First-principles data

Cd2H3F (space group Pn-3m, #224) / PET-MAD-S 1.6 (machine-learned potential) (remark: doubtful: the cell and its end members may not have kept one structure) / energy of mixing from CdF2 and CdH2 in the Fm-3m structure: 63.65 meV/atom